First-principles data

| compound | symmetry | theory | result |
|---|---|---|---|
| Ta4W3 | I4/mmm | HISS | average DOS within approximately ±0.4 eV of the Fermi level 0.693 states/eV per atom |
| Be$_{2}$GeSiAsP$_{3}$ | P1, No. 1 | GGA-PBEsol | conduction-band effective mass 0.31 m_0 |
| Y$_{6}$In$_{2}$C | Fm$\bar{3}$m, No. 225 | r2SCAN-L | average DOS within approximately ±0.2 eV of the Fermi level 0.777 states/eV per atom |
| LuS$_{2}$ | C2/m, No. 12 | GGA-PBEsol | K$_{0}$ 80 GPa |